ZrTe2 (P-3m1)
functional: DFT (LDA)
density of states within about 0.2 eV of the Fermi level: 0.347 states/eV per atom

LaRu2Cd2B (P4/mmm), (001)-plane biaxial strain: +4.5%
functional: DFT (r2SCAN)
density of states within about 0.2 eV of the Fermi level: 0.458 states/eV per atom
energy relative to the unstrained cell: 48.63 meV/atom
mean in-plane stress, positive in tension: 9.004 GPa

B2 RuZr (Pm-3m)
functional: DFT (LDA)
density of states within about 0.2 eV of the Fermi level: 0.307 states/eV per atom
mean Fermi velocity: 6.445 10⁵ m/s

Fe3CoNi3 (Cm)
functional: DFT (LDA)
density of states within about 0.2 eV of the Fermi level: 1.085 states/eV per atom
spin polarisation near the Fermi level: -46.56 %
largest spin moment on one atom: 2.446 μB

cubic perovskite SrTaO3 (Pm-3m)
functional: SCAN
remark: doubtful
density of states within about 0.2 eV of the Fermi level: 0.224 states/eV per atom

ReSeTe (P-6m2)
functional: DFT (r2SCAN)
density of states within about 0.2 eV of the Fermi level: 0.655 states/eV per atom
spin polarisation near the Fermi level: 42.89 %
largest spin moment on one atom: 0.819 μB

Pb2Ge2Se3Te3 (Cm), lattice parameters set to Pb2Si2Se3Te3 values
functional: DFT (LDA)
density of states within about 0.2 eV of the Fermi level: 0.423 states/eV per atom

Fe3AuZn2 (P-3m1)
functional: DFT (LDA)
density of states within about 0.2 eV of the Fermi level: 0.680 states/eV per atom
spin polarisation near the Fermi level: -40.87 %
largest spin moment on one atom: 2.324 μB

Ga3NAs2 (P3m1)
functional: DFT (LDA)
density of states within about 0.2 eV of the Fermi level: 0.097 states/eV per atom

LiNbSe3 (R-3c)
functional: vdW-DF-cx
remark: doubtful
density of states within about 0.2 eV of the Fermi level: 0.164 states/eV per atom

HfZrW2Mo2 (Imm2), (001)-plane biaxial strain: +1.5%
functional: vdW-DF-C09
density of states within about 0.2 eV of the Fermi level: 0.499 states/eV per atom
energy relative to the unstrained cell: 7.190 meV/atom
mean in-plane stress, positive in tension: 4.119 GPa

Al2CoCu (P4/mmm)
functional: DFT (LDA)
density of states within about 0.2 eV of the Fermi level: 0.481 states/eV per atom
mean Fermi velocity: 4.462 10⁵ m/s

Th3Ge2 (P4/mbm)
functional: DFT (r2SCAN)
density of states within about 0.2 eV of the Fermi level: 0.829 states/eV per atom

TaMoC2 (P4/mmm)
functional: optB88-vdW
density of states within about 0.2 eV of the Fermi level: 0.474 states/eV per atom
mean Fermi velocity: 6.754 10⁵ m/s

RhPd (P4/mmm), lattice parameters set to CoPd values
functional: DFT-PBEsol
density of states within about 0.2 eV of the Fermi level: 1.526 states/eV per atom
mean Fermi velocity: 3.967 10⁵ m/s

NbW (Cmmm), at 3 GPa
functional: SCAN
density of states within about 0.2 eV of the Fermi level: 0.590 states/eV per atom

Sr2HfNbO6 (P4/mmm)
functional: LAK
density of states within about 0.2 eV of the Fermi level: 0.262 states/eV per atom

Sn2PbSi5 (Cmm2)
functional: DFT (LDA)
density of states within about 0.2 eV of the Fermi level: 0.063 states/eV per atom

CuScAsCl, 2D form
functional: DFT-PBE
density of states within about 0.2 eV of the Fermi level: 0.988 states/eV per atom

CoNiGeSi (Pmc21), biaxially strained by -2.25% in the (100) plane, cell otherwise fixed
functional: DFT-PBE
density of states within about 0.2 eV of the Fermi level: 0.315 states/eV per atom
energy relative to the unstrained cell: 15.22 meV/atom
mean in-plane stress, positive in tension: -8.839 GPa

Bi2Pd (I4/mmm)
functional: TPSS
density of states within about 0.2 eV of the Fermi level: 0.406 states/eV per atom
mean Fermi velocity: 8.786 10⁵ m/s

Ti2CO (R-3m)
functional: LAK
density of states within about 0.2 eV of the Fermi level: 0.396 states/eV per atom

NbAlN2 (P3m1)
functional: DFT-PBE
density of states within about 0.2 eV of the Fermi level: 0.446 states/eV per atom
mean Fermi velocity: 3.029 10⁵ m/s
Drude plasma energy (mean over directions): 3.156 eV
Drude plasma energy (in the basal plane): 3.211 eV
Drude plasma energy (along c): 3.043 eV
resistivity times mean free path, ρλ (mean over directions): 16.81 10⁻¹⁶ Ω m²

AuSbSe2 (P4mm)
functional: LDA (VWN)
remark: doubtful
density of states within about 0.2 eV of the Fermi level: 0.275 states/eV per atom